Simulation summary

1. tetragonal HfSiO₄ in No. 141, F(O)–Hᵢ, lowest formation energy configuration for each q: DD-r2SCAN (remark: the pair may not be bound; not checked against measurements) (2+/0) thermodynamic transition level above the valence band edge 4.71 eV, pressure coefficient of the (+2/0) charge transition level with respect to the valence band edge -4 meV/GPa, pressure coefficient of the depth of the (+2/0) charge transition level below the conduction band edge 28 meV/GPa
2. gaseous Lu(OH), name: hydroxolutetium: ωB97M-V//ωB97X-D3(BJ) E(cation//cation) − E(cation//neutral) -0.05 eV
3. (110) surface of niobium carrying 3.3 Cl per nm² on the terrace, etch step *NbOCl2 + *Cl → NbOCl3(g) (the Nb is an adatom, and takes Cl from the terrace), 1.23 nm² supercell: rev-vdW-DF2//r2SCAN+rVV10 (remark: not checked against measurements; the initial surface has a lower form) reaction energy to the separated products 4.54 eV, reaction energy with the adsorbed products as the final state 0.22 eV, reaction energy to the adsorbed product in its lowest form found -0.22 eV
4. a-InGaZnO₄ model prepared by cooling at 270 K/ps, O atom (neighbours Ga at 1.86 Å (which has 4 O), In at 2.10 Å (5 O), In at 2.15 Å (5 O)), sample 1, generated by quenching, no defect introduced, smeared by 1 eV, energy axis anchored to the peak position measured for ZnO: r2SCAN with a full core hole (remark: not checked against measurements; a learned potential made the glass) O K-edge absorption cross section at the 1st of 4 peaks 0.83 Mb, X-ray absorption cross-section σ at the 2nd of 4 O K-edge peaks 1.04 Mb, O K-edge NEXAFS cross section at the 3rd of 4 maxima 0.51 Mb, photoabsorption cross-section σ at O K-edge peak 4 of 4 0.30 Mb
5. amorphous SiO2 with 4.1 OH per nm², reaction acetone → C3H6O* (in which the surface's O-Si bond parts), 1.45 nm² cell, gas at 10 Pa: transition-state theory on r2SCAN+rVV10 (remark: this method missed its lab check on sticking probabilities; one patch of a glass that a learned potential made; the slab has a lower form; with estimated vibrations) Arrhenius activation energy Ea with the adsorbed state as initial state, T = 250 °C 1.98 eV, log10 of the first-order pre-exponential factor for reaction of the adsorbed species in s⁻¹ at 250 °C 11.3, log10 of the forward rate constant from the adsorbed state (s⁻¹) at 250 °C -7.8, log10 of the reverse rate constant in s⁻¹ at 250 °C -7.2, decadic logarithm of the reaction probability per incident molecule at 250 °C -15.1
6. gaseous MoCpH, name: (cyclopentadienyl)hydridomolybdenum: B2GP-PLYP-D3(BJ)//ωB97X-D3(BJ) (remark: the singlet is spin-contaminated, so the true gap is probably about twice this; a ground state's spin is unsure) electronic energy difference (singlet minus triplet) 0.25 eV
7. the Y vacancy on Al/Y-terminated D019 Al3Y(0001), ideal cut: r2SCAN (remark: not checked against measurements; its lowest form is Al vacancy plus Al on Y's site; this ideal face wouldn't be stable in equilibrium) effective energy of formation at 300 °C with respect to the bulk stoichiometric crystal 0.75 eV
8. gas-phase dissociative ionization e⁻ + Sn(OH)(dmamp) → Sn(dmamp) + OH⁺ + 2 e⁻, dmamp: 1-dimethylamino-2-methyl-2-propoxo: r2SCAN-D4//ωB97X-D3(BJ) (remark: not checked against measurements) 0 K thermochemical threshold energy 17.09 eV